Simulation summary

r²SCAN+rVV10 predicts that a (10-14)-oriented surface of trigonal molybdenum sulfide selenide (MoSeS) (#156) (remark: may be polar) has a γ_surf of 1.27 J/m².
r²SCAN gives the monoclinic AcAsS(001) surface (#12) a γ_surf of 0.56 J/m².